When Al2Ga4P3As3 in P1 is calculated with DFT (PBEsol), the formation energy is -0.40 eV/atom.